With DFT-PBEsol, we obtain for Br1 F6 Na1 (R-3m) (remark: without LO-TO splitting) a highest phonon wavenumber at q = 0 (without LO–TO splitting) of 569 cm^-1.

With PET-OMat-S (machine-learned potential), we obtain for Mg3Y2Co2 intermetallic (Cmmm) ([100], [010] shear strain component = +1.2%) an E(ε) − E(0) of 0.316 meV per atom and a shear stress of 0.388 GPa.

With DFT-PBEsol, we obtain for UCu2P2O10 (C2/m) a shortest O–neighbor distance in the first coordination shell of 1.520 Å and a maximum first-shell bond length around oxygen of 1.812 Å.

Calculations on S4 Se3 Te1 Ti4 (P3m1) with r²SCAN+D3(BJ) yield an electronic DOS in a window of about ±0.4 eV centered on the Fermi energy of 0.341 states/eV per atom.

Calculations on Cu2ZnSiS4 (Pc) with revPBE0 yield a theoretical energy band gap of 3.86 eV. Experiment gives Cu2ZnSiS4 (wurtz-stannite, Pmn21) a band gap of 3.1 eV (indirect, E parallel to c, extrapolated to 0 K).

Calculations on AgInGa5 (P4/mmm) (+1.2% biaxial strain in the (110) plane) with DFT-HSE06 yield a cell volume per atom of 20.5 Å3/atom.

With DFT-PBEsol, we obtain for Al1 As1 Ga6 P6 (R3m) a CBM effective mass of 0.35 m_0.

Calculations on MgZn3Po4 (P-43m) with BEEF-vdW yield a lowest Γ-point phonon frequency excluding acoustic modes (imaginary reported as negative) of -47.11 cm^-1.

Calculations on Ni2CuAl4 intermetallic (C2/m) with MS-B86bl yield a theoretical energy band gap of 0.00 eV.

Calculations on Hf2Mo intermetallic (C2/m) with SevenNet-l3i5 (machine-learned potential) (remark: doubtful: it relaxed to a cell whose proportions differ from the given one's by over 8%) yield a G_VRH of 28.48 GPa, a Hill Young's modulus EH of 80.05 GPa, a Poisson's ratio (Voigt–Reuss–Hill average) of 0.405, an aggregate compressional wave velocity VP of 3.779 km/s, a transverse sound velocity vt of the polycrystalline aggregate of 1.507 km/s and a Debye temperature (elastic) of 187.3 K.

Calculations on Ta2RuCo3Ni2 intermetallic (Cmmm) with MACE-MPA-0 (machine-learned potential) yield a bulk modulus K of 244 GPa.

With DFT-HSE06, we obtain for ordered MnGa0.5Al0.5 (P4/mmm) an electronic DOS in a window of about ±0.2 eV centered on the Fermi energy of 0.339 states/eV per atom, a spin polarization P close to the Fermi level of -45.33 % and a highest spin moment of any atom of 3.512 Bohr magnetons.

Calculations on strontium hexafluoroplumbate(IV) (R-3) (fixed BaPbF6 cell) with DFT-PBEsol yield a CBM effective mass of 0.65 m_0.

With DFT-HSE06, we obtain for Lu2Zn3Si (Fmmm) a heat of formation of -0.48 eV/atom.

Calculations on C2 Cr3 N2 Nb1 (C2/m) with PET-OMat-S (machine-learned potential) yield a heat of formation of -0.29 eV/atom.

With PET-OMat-S (machine-learned potential), we obtain for Mg2ZrAu intermetallic (I4/mmm) a lowest Γ-point phonon frequency excluding acoustic modes (imaginary reported as negative) of 52.37 cm^-1.

With DFT-r2SCAN, we obtain for Al8 Co4 Ir1 Ni2 Pt1 (Fmm2) an electronic DOS in a window of about ±0.4 eV centered on the Fermi energy of 0.299 states/eV per atom, a spin polarization P close to the Fermi level of 19.60 % and a highest spin moment of any atom of 0.964 Bohr magnetons.

With DFT-PBEsol, we obtain for Al3 As3 In1 P1 (P3m1) a G_VRH of 35.59 GPa, a Hill Young's modulus EH of 91.38 GPa, an elastic stiffness c11 of 121.8 GPa, an elastic stiffness c12 of 49.33 GPa and an elastic stiffness c13 of 36.98 GPa.

Calculations on barium lead hafnium oxide (BaPbHf2O6) (Pmm2) ([001], [010] shear strain component = +2.25%) with DFT-r2SCAN yield an E(ε) − E(0) of 1.749 meV per atom and a shear stress of 1.746 GPa.

Calculations on Ti3Pd2PtIn3 (P-62m) (+3.6% uniaxial strain along [0001]) with v2-sregTM yield a net spin moment of 0.15 μ_B/atom.

With DFT-PBEsol, we obtain for cobalt palladium arsenide (CoPdAs) (P4/nmm) an electronic DOS in a window of about ±0.2 eV centered on the Fermi energy of 0.206 states/eV per atom.

With DFT-r2SCAN, we obtain for lithium calcium silver phosphide (Li2CaAg2P2) (R-3m) a density of 4.509 g/cm3, an avg. NN distance rNN of 2.603 Å, a unit-cell edge length a of 4.313 Å, a unit-cell edge length c of 22.74 Å and an average distance from the P site to its 10 nearest neighbors of 2.784 Å.

Calculations on C5H7I2N5 (Pnma) with rVV10 (remark: doubtful) yield a directionally averaged hole effective mass (harmonic mean) of 3.246 m_0.

With DD-r²SCANH, we obtain for Al1 Cl1 S1 (R3m) (uniaxial strain ∥ [11-20]: -0.8%) a theoretical energy band gap of 6.06 eV.